Crystal; Symmetry; Case; Functional; Remark; Result
CaFe2Si2; I4/mmm, tetragonal; -; r²SCAN; the magnetic order is undecided; absolute spin polarisation at the Fermi level 58 %
Cs3MgF5; P6_3/mcm, hexagonal; without spin polarization; r²SCAN; -; heat of formation -3.1 eV per atom
RbCr5Se8; C2/m, monoclinic; -; r²SCAN; -; calculated E_gap 0.5 eV
Sc3ZnN; Pm-3m, cubic; -; r²SCAN; -; "shear modulus 92 GPa; Young's modulus E 217 GPa"